## AgInTeSe (space group I2_12_12_1, no. 24)
r2SCAN results
formation energy from the elements: -0.44 eV atom⁻¹

## LiPd2Cu2 (space group P6_3/mmc, no. 194)
a learned potential, on a structure that the potential relaxed and DFT didn't results
V_MLIP (MLIP-relaxed geometry, not DFT-relaxed): 13.05 Å³/atom
ΔEf with both energy and relaxation from an ML potential instead of DFT: -0.183 eV atom⁻¹
energy relative to competing phases from a machine-learning potential, on a geometry optimized with the potential but not with DFT: 71 meV atom⁻¹